Calculated properties

the gas-phase reaction Ga(nPr)3 → GaH(nPr)2 + propene by CCSD(T)//PBE0-D3(BJ) (remark: not checked against measurements) => enthalpy of reaction at 298 K 104.5 kJ mol⁻¹
gas-phase reaction InCl2(OMe) → InHCl2 + HCHO by CCSD(T)//PBE0-D3(BJ) (remark: not checked against measurements) => enthalpy of reaction at 298 K 92.0 kJ mol⁻¹
gas-phase reaction Al(CH3CH(CH2)CH3)3 → Al(CH3CH(CH2)CH3)2 + CH3CH(CH2)CH3 by optB88-vdW//PBE0-D3(BJ) (remark: not checked against measurements) => enthalpy of reaction at 298 K 310.6 kJ mol⁻¹
gas-phase reaction MoEt6 + NH3 → MoEt5(NH2) + C2H6 by r2SCAN-D4//PBE0-D3(BJ) (remark: not checked against measurements) => enthalpy of reaction at 298 K -90.4 kJ mol⁻¹